Task: estimate the rev-vdW-DF2 result for SiCl4* → SiCl3* + Cl* on C-precovered, Si-terminated Mo3Si(110) (8.9 C/nm²) (1.35 nm² cell) (remark: the surface itself rearranges; may include a further rebuilding of the surface; a lower path may have been missed).
Answer: Si-Cl separation at the saddle point for the dissociating bond 2.13 Å, magnitude of the imaginary frequency at the transition state in the rigid-slab approximation 100 1/cm, net atomic Bader charges summed over the adsorbate in the transition state -0.20 e and change in forward activation energy on including zero-point energy -0.02 eV

Task: estimate the rev-vdW-DF2 result for the elementary step SiHCl3* → SiHCl2* + Cl* on the Si-terminated (10-12) surface of TaSi2 at a preadsorbed Si coverage of 11.8 nm⁻² (1.53 nm² cell).
Answer: Si-Cl separation at the saddle point for the dissociating bond 2.21 Å, magnitude of the imaginary frequency at the transition state in the rigid-slab approximation 50 1/cm, net atomic Bader charges summed over the adsorbate in the transition state -0.42 e and change in forward activation energy on including zero-point energy -0.02 eV

Task: estimate the rev-vdW-DF2 result for SiClN(CH3)2(ads) → SiN(CH3)2(ads) + Cl(ads) on NiSi(010) (Ni/Si termination, b < a < c).
Answer: Si-Cl separation at the saddle point for the dissociating bond 2.38 Å, magnitude of the imaginary frequency at the transition state in the rigid-slab approximation 120 1/cm, net atomic Bader charges summed over the adsorbate in the transition state -0.47 e and change in forward activation energy on including zero-point energy -0.04 eV

Task: estimate the rev-vdW-DF2 result for the reaction SiCl* + H* → HCl* + Si* on Ni-terminated δ-Ni2Si(100) (axes b < a < c) precovered with 15.3 Si per nm² (1.05 nm² cell) (remark: the barrier may be too high, as the path starts above the reactants' lowest state).
Answer: Si-Cl separation at the saddle point for the dissociating bond 2.62 Å, d(Cl–H) at the transition state for the incipient bond 1.51 Å, magnitude of the imaginary frequency at the transition state in the rigid-slab approximation 381 1/cm, net atomic Bader charges summed over the adsorbate in the transition state 0.06 e and change in forward activation energy on including zero-point energy -0.12 eV